Computed values

Calculations on the reaction OH* + OctPO3H2 → C8H18O3P* + H2O (with further changes of bonds; OctPO3H2 = octylphosphonic acid) on a-HfO2 (6.7 OH/nm²) (cell footprint 2.39 nm², gas pressure set to 10 Pa) with transition-state theory on r²SCAN+rVV10 (remark: this method missed its lab check on sticking probabilities; a lower path may exist; no saddle was found; one patch of a glass that a learned potential made; other bonds change too; with estimated vibrations) yield a log10 of the net rate per site in s⁻¹, ignoring competing reactions (150 °C) of 4.3, a log10 of the net rate per site in s⁻¹, ignoring competing reactions (250 °C) of 4.2, a log10 of the net rate per site in s⁻¹, ignoring competing reactions (350 °C) of 4.2 and a log10 of the net rate per site in s⁻¹, ignoring competing reactions (450 °C) of 4.1.
With transition-state theory on optB88-vdW//r²SCAN+rVV10, we obtain for the reaction O-H* + Ru(tmm)(CO)3 → O-Ru(CO)3(tmm·H)* (Ru(tmm)(CO)3 = tricarbonyl(trimethylenemethane)ruthenium) at a full inhibitor layer of 3-hexyne (bound by hexyne + H* → C6H11*; 2.7 per nm²), less one molecule per cell, on amorphous WO3 with 4.1 OH/nm² (model of the native oxide on W) (cell footprint 1.46 nm², gas pressure set to 10 Pa) (remark: not checked against measurements; one patch of a glass that a learned potential made; with estimated vibrations) a Arrhenius activation energy of the reaction from the adsorbed state (250 °C) of 1.24 eV, a log10 of the rate constant of the reaction from the adsorbed state in s⁻¹ (250 °C) of 1.0, a log10 of the reverse rate constant in s⁻¹ (250 °C) of 7.1 and a log10 of the forward rate per site in s⁻¹, ignoring the reverse reaction (250 °C) of -4.8.
Calculations on the reaction O-H* + MoO2Cl2 → O-MoO2Cl* + HCl at a full inhibitor layer of pyridine (bound by pyridine → C5H4N* + H*; 2.0 per nm²) on amorphous MoO3 with 4.1 OH/nm² (model of the native oxide on Mo) (slab cell with a surface area of 1.46 nm²) with HSE06-D3(BJ)//r²SCAN+rVV10 (remark: not checked against measurements; a structure isn't fully relaxed; one patch of a glass that a learned potential made) yield a reaction energy (from the separated reactants to the separated products) of -0.51 eV.
With optB88-vdW//r²SCAN+rVV10, we obtain for the reaction Hf(NMe2)4 → C8H23HfN4* + H* (by C-H scission, on the surface's metal atoms; Hf(NMe2)4 = tetrakis(dimethylamido)hafnium) at a full inhibitor layer of (dimethylamino)trimethylsilane (bound by SiMe3(NMe2) → SiC3H9* + C2H6N*; 1.1 per nm²), less one molecule per cell, on Ru(0001) surface covered by a quarter monolayer of oxygen on hcp sites in a (2×2) pattern (slab cell with a surface area of 1.76 nm²) (remark: not checked against measurements) a transition-state energy (relative to the separated reactants) of -1.85 eV, an activation barrier (from the adsorbed state) of 0.79 eV, a shift of the transition-state energy by the inhibitor (inhibited less uninhibited surface, each at its best site) of 0.22 eV and a reaction energy (from the separated reactants to the adsorbed products) of -2.65 eV.
Calculations on the initial uptake of dichlorobis(cyclopentadienyl)hafnium with no inhibitor on bare Co(0001) vs. a-SiO2 (4.1 OH/nm²) (10 Pa precursor partial pressure) with transition-state theory on optB88-vdW//r²SCAN+rVV10 (no better than guessing on published processes) (remark: r2SCAN+rVV10 missed its lab check on sticking probabilities; first steps on ideal surfaces, not a film's selectivity; one patch of a glass that a learned potential made; the limits are for a further step that takes 1 s or no time; the reference surface relaxed to a lower form; the slab has a lower form; this approach missed its lab check on selectivity; uptake on Co(0001) may be too high; uptake on SiO2 may be too low) yield a lower limit of log10 of the uptake rate on Co(0001) over that on SiO2 (150 °C) of 0.0 and a upper limit of log10 of the uptake rate on Co(0001) over that on SiO2 (150 °C) of 1.1.
Calculations on the reaction [C5H15NSi]* + HfCl4 → [C5H15NSi]·HfCl4 at a full inhibitor layer of (dimethylamino)trimethylsilane (bound by SiMe3(NMe2) → SiMe3(NMe2)*; 0.9 per nm²) on F-terminated amorphous Al2O3 (7.2 F nm⁻²) (cell footprint 1.11 nm², gas pressure set to 10 Pa) with transition-state theory on HSE06-D3(BJ)//r²SCAN+rVV10 (remark: not checked against measurements; one patch of a glass that a learned potential made; the slab has a lower form; with estimated vibrations) yield a log10 of the net rate per site in s⁻¹, ignoring competing reactions (150 °C) of -16.9, a log10 of the net rate per site in s⁻¹, ignoring competing reactions (250 °C) of -11.3 and a log10 of the net rate per site in s⁻¹, ignoring competing reactions (350 °C) of -9.2.
Calculations on the reaction [C8H17O3P]H* + RuO4 → [C8H17O3P]ORuO2(OH)* at a full inhibitor layer of octylphosphonic acid (bound by OctPO3H2 → PC8H18O3* + ½ H2; 5.4 per nm²) on bare Cu(111) surface (cell footprint 1.48 nm², gas pressure set to 10 Pa) with transition-state theory on optB88-vdW//r²SCAN+rVV10 (remark: not checked against measurements; with estimated vibrations) yield a log10 of the net rate per site in s⁻¹, ignoring competing reactions (150 °C) of -7.2, a log10 of the net rate per site in s⁻¹, ignoring competing reactions (250 °C) of -5.8 and a log10 of the net rate per site in s⁻¹, ignoring competing reactions (350 °C) of -5.0.
Calculations on the reaction O-H* + Hf(MeCp)2Me(OMe) → O-Hf(MeCp)2Me* + MeOH (Hf(MeCp)2Me(OMe) = methoxo(methyl)bis(methylcyclopentadienyl)hafnium) on Si(100)-(2×1), with one OH and one H on each dimer, and every OH on the same side of the row (1.18 nm² cell, gas at 10 Pa) with transition-state theory on HSE06-D3(BJ)//r²SCAN+rVV10 (remark: not checked against measurements) yield a Arrhenius activation energy of desorption of the gaseous product (250 °C) of 0.57 eV and a log10 of the rate constant of desorption of the gaseous product in s⁻¹ (250 °C) of 11.6.
Calculations on MoO2Cl2 adsorbed on hydroxylated rutile SnO2(110) surface, terminal OH density 4.7 nm⁻² and bridging OH density 4.7 nm⁻² (slab cell with a surface area of 1.29 nm²) with optB88-vdW//r²SCAN+rVV10 (remark: not checked against measurements; sensitive to the slab's thickness) yield a molecular adsorption energy (negative if bound) of -0.87 eV.
Calculations on the reaction Ru(acac)3 → Ru(acac)2* + acac* (Ru(acac)3 = tris(acetylacetonato)ruthenium) on bare TaN(100) (cubic, distorted) (slab cell with a surface area of 1.54 nm²) with rev-vdW-DF2//r²SCAN+rVV10 (remark: r2SCAN+rVV10 missed its lab check on barriers; crowded by its periodic images; from a constrained structure, not a true saddle; its electronic state is in doubt; the adsorbed molecule has a nearly broken bond; the ideal slab's distortion is peculiar to this cell) yield an activation barrier (from the adsorbed state) of 0.61 eV.
Calculations on the reaction O-H* + MoCl5 → O-MoCl4* + HCl on GaN(0001), with OH on three in four of the top Ga atoms and H2O on the rest (1.05 nm² cell) with r²SCAN+rVV10 (remark: not checked against measurements; other bonds change too; the polar slab has an unscreened field; the slab has a lower form) yield a reaction energy (from the separated reactants to the adsorbed products) of -1.15 eV, a reaction energy (from the separated reactants to the separated products) of -0.84 eV and a desorption energy of the gaseous product of 0.31 eV.
With r²SCAN+rVV10, we obtain for the reaction MoO2Cl2 → MoO2Cl* + Cl* at a full inhibitor layer of (dimethylamino)trimethylsilane (bound by SiMe3(NMe2) → SiC5H14N* + H*; 2.7 per nm²) on clean CoSi2(111) terminated by a Si-Co-Si trilayer (slab cell with a surface area of 1.10 nm²) (remark: the inhibitors move aside, over an unknown barrier) a Bader charge of the reacting Mo atom at the transition state of 1.68 e and a Bader charge of the reacting Cl atom at the transition state of -0.67 e.
With transition-state theory on HSE06-D3(BJ)//r²SCAN+rVV10, we obtain for the reaction O-H* + Ta(NtBu)(NMe2)3 → O-Ta(NtBu)(NMe2)2* + HNMe2 (Ta(NtBu)(NMe2)3 = (tert-butylimido)tris(dimethylamido)tantalum) at a full inhibitor layer of (dimethylamino)trimethylsilane (bound by SiMe3(NMe2) + H* → SiC3H9* + C2H7N; 2.8 per nm²), less one molecule per cell, on a-SiO2 (4.1 OH/nm²) (cell footprint 1.45 nm², gas pressure set to 10 Pa) (remark: not checked against measurements; includes a rearrangement of the surface; one patch of a glass that a learned potential made; the slab has a lower form; with estimated vibrations) a log10 of the net rate per site in s⁻¹, ignoring competing reactions (150 °C) of 4.1, a log10 of the net rate per site in s⁻¹, ignoring competing reactions (250 °C) of 3.2 and a log10 of the net rate per site in s⁻¹, ignoring competing reactions (350 °C) of 2.2.
Calculations on the reaction N-H* + Hf(OtBu)4 → N-Hf(OtBu)3* + tBuOH (Hf(OtBu)4 = tetrakis(tert-butoxo)hafnium) on amorphous Si3N4 bearing 4.3 fluorine atoms and 4.3 NH groups per square nanometer (cell footprint 1.16 nm², gas pressure set to 10 Pa) with transition-state theory on rev-vdW-DF2//r²SCAN+rVV10 (remark: not checked against measurements; its edge-sharing tetrahedra may be unusually reactive; one patch of a glass that a learned potential made; the slab has a lower form) yield a Arrhenius activation energy of desorption of the gaseous product (250 °C) of 0.56 eV and a log10 of the rate constant of desorption of the gaseous product in s⁻¹ (250 °C) of 12.5.
Calculations on tetrakis(ethylmethylamido)hafnium adsorbed on OH-functionalized 4H-SiC(0001) with one group on each top-layer Si atom (slab cell with a surface area of 1.80 nm²) with optB88-vdW//r²SCAN+rVV10 (remark: not checked against measurements; on the hexagonally stacked one of this polytype's two terraces) yield a molecular adsorption energy (negative if bound) of -1.05 eV.
Calculations on (2,4-dimethylpentadienyl)(ethylcyclopentadienyl)ruthenium adsorbed on hydroxylated m-ZrO2(-111), bridging OH coverage 4.5 nm⁻² (slab cell with a surface area of 1.33 nm²) with r²SCAN+rVV10 (remark: not checked against measurements) yield a molecular adsorption energy (negative if bound) of -1.05 eV.
With transition-state theory on r²SCAN+rVV10, we obtain for the reaction [C4H9S]* + Al(iBu)3 → iBu* + [C4H9S]Al(iBu)2 (Al(iBu)3 = triisobutylaluminium) at a full inhibitor layer of butanethiol (bound by BuSH → C4H9S* + ½ H2; 6.1 per nm²) on bare W(110) (1.48 nm² cell, gas at 10 Pa) (remark: not checked against measurements; an inhibitor lifts off the surface, over an unknown barrier; from a constrained structure, not a true saddle; the final products' energy is unknown; with estimated vibrations) a log10 of the net rate per site in s⁻¹, ignoring competing reactions (150 °C) of -67.0, a log10 of the net rate per site in s⁻¹, ignoring competing reactions (250 °C) of -54.9 and a log10 of the net rate per site in s⁻¹, ignoring competing reactions (350 °C) of -46.7.
With rev-vdW-DF2//r²SCAN+rVV10, we obtain for the reaction PH2(tBu) → PH2* + tBu* (opening one of the surface's Si-Ge bonds; PH2(tBu) = (tert-butyl)phosphine) on Si0.5Ge0.5(100)-(2×1), with one H on each dimer atom (1.22 nm² cell) (remark: r2SCAN+rVV10 missed its lab check on barriers; a lower path may exist; one random arrangement of the alloy) an activation barrier (from the adsorbed state) of 2.04 eV and a transition-state energy (relative to the separated reactants) of 1.69 eV.
With optB88-vdW//r²SCAN+rVV10, we obtain for the reaction MoO2(acac)2 → C10H13MoO6* + H* (by C-H scission, on the surface's metal atoms; MoO2(acac)2 = bis(acetylacetonato)dioxomolybdenum) on clean TiN(100) (slab cell with a surface area of 1.78 nm²) (remark: r2SCAN+rVV10 missed its lab check on barriers; crowded by its periodic images) a transition-state energy (relative to the separated reactants) of -3.83 eV.
With r²SCAN+rVV10, we obtain for (cyclopentadienyl)indium adsorbed on a full inhibitor layer of butanethiol (bound by BuSH → C4H9S* + ½ H2; 5.9 per nm²) on bare Mo(110) surface (slab cell with a surface area of 1.54 nm²) (remark: not checked against measurements) a molecular adsorption energy (negative if bound) of -0.28 eV.
Calculations on MoCl5 adsorbed on a full inhibitor layer of butanethiol (bound by BuSH → C4H9S* + ½ H2; 5.4 per nm²), less one molecule per cell, on bare Pt(111) surface (cell footprint 1.67 nm², gas pressure set to 10 Pa) with transition-state theory on optB88-vdW//r²SCAN+rVV10 (remark: not checked against measurements; the inhibitors move aside, over an unknown barrier; with estimated vibrations) yield a log10 of the equilibrium fractional coverage by the intact molecule, ignoring reactions (400 °C) of -3.5.
With transition-state theory on rev-vdW-DF2//r²SCAN+rVV10, we obtain for the reaction Ge-H* + MoF6 → Ge-F* + MoHF5 on H-passivated Ge(100)-2×1 with each dimer atom bonded to one H (cell footprint 1.28 nm², gas pressure set to 10 Pa) (remark: not checked against measurements) a Arrhenius activation energy of desorption of the gaseous product (250 °C) of 0.55 eV and a log10 of the rate constant of desorption of the gaseous product in s⁻¹ (250 °C) of 12.2.
Calculations on the reaction MoCl5 → MoCl4* + Cl* at a full inhibitor layer of butanethiol (bound by BuSH + OH* → C4H9S* + H2O; 3.8 per nm²), less one molecule per cell, on disordered RuO2 layer on Ru(0001), with 3.8 OH per nm² (a model of ruthenium's native oxide) (slab cell with a surface area of 1.57 nm²) with r²SCAN+rVV10 (remark: not checked against measurements; from a constrained structure, not a true saddle; its electronic state is in doubt; one patch of a glass that a learned potential made; the reference layer relaxed to a lower form; the top may be a constrained point on the way into the layer) yield a transition-state energy (relative to the separated reactants) of -0.93 eV and a shift of the transition-state energy by the inhibitor (inhibited less uninhibited surface, each at its best site) of 1.32 eV.
Calculations on MoO2Cl2 adsorbed on a full inhibitor layer of butanethiol (bound by BuSH → C4H9S* + ½ H2; 5.7 per nm²) on bare Ir(111) (1.59 nm² cell) with r²SCAN+rVV10 (remark: not checked against measurements) yield a molecular adsorption energy (negative if bound) of -0.64 eV.